Simulation summary

Crystal	Space group	System	Functional	Result
(01-15)-oriented Ag2Zn(CO3)2 surface	R-3, #148	-	DFT-r2SCAN	surface energy per unit area 0.38 J/m2
YHf3N4	P63/mmc	interstitial Cu	DFT-r2SCAN	ΔM_tot of the cell on adding one Cu atom 0.00 Bohr magnetons
BiSb3Se6	R3m	-	HSE06+D3	atomic volume 26.0 Å^3/atom
Ta4Cu3	P6/mmm, #191	-	DFT-r2SCAN	net magnetic moment μ 0.00 μ_B/atom